Within HSE06-D3//r2SCAN+rVV10, pyridine adsorbed on α-quartz SiO2(0001) with 9.7 geminal silanols per nm² (associative (non-dissociative) adsorption at 0.70 nm⁻²) (remark: the same calculation in r2SCAN+rVV10 missed its lab check) is found to have an adsorption energy E_ads (negative = exothermic) of -0.69 eV.
Within RPBE-D3//r2SCAN+rVV10, Hf(OMe)4 adsorbed on hydroxylated α-Al2O3(0001), with 15.3 bridging OH per nm² (associative (non-dissociative) adsorption at 0.73 nm⁻²) (remark: not checked against measurements; counts from the monomer, though the vapour can be largely dimers) is found to have an adsorption energy E_ads (negative = exothermic) of -1.47 eV.
Within CCSD(T)-corrected RPA+rSE//r2SCAN+rVV10, H2S/Si(100)-(2×1)-F (one F bonded to each dimer atom) (associative (non-dissociative) adsorption at 0.85 nm⁻²) (remark: not checked against measurements) is found to have an adsorption energy E_ads (negative = exothermic) of -0.27 eV.